At the r2SCAN meta-GGA level, a (021) slab of TiGeSi (Cmcm) shows an electron work function of 4.7 eV.
At the r2SCAN+rVV10 level, a (11-24) slab of BeBaSi (P6_3/mmc) shows an electron work function of 2.9 eV.
At the r2SCAN meta-GGA level, the (001) surface of ZrW3Zn (P4/nmm) shows an electron work function of 3.9 eV.
At the r2SCAN meta-GGA level, the (10-12) surface of Ta4Fe3 (P6/mmm) shows an electron work function of 4.2 eV.
According to r2SCAN meta-GGA, a (10-1) slab of ZnPd2Si (P2_1) has an electron work function of 4.8 eV.
At the r2SCAN meta-GGA level, a (010) slab of La2BC (Cmcm) shows an electron work function of 2.3 eV.
According to r2SCAN meta-GGA, a (100) slab of GaIr4Sc5 (Pmma) has an electron work function of 3.9 eV.
According to DFT (PBEsol), a (213) slab of MoSi2-type AlAu2 has an electron work function of 4.8 eV.
At the r2SCAN meta-GGA level, the (210) surface of ScMo3 (Fm-3m) shows an electron work function of 3.5 eV.
At the r2SCAN meta-GGA level, the (011) surface of Nd2Ni2Sn (Immm) (no spin) shows an electron work function of 2.6 eV.
According to r2SCAN meta-GGA, the (0001) surface of Ni3Sn (P63/mmc) (no spin) has an electron work function of 4.8 eV.
At the r2SCAN meta-GGA level, a (112) slab of Pt12ZrY3 (P4/mmm) shows an electron work function of 4.3 eV.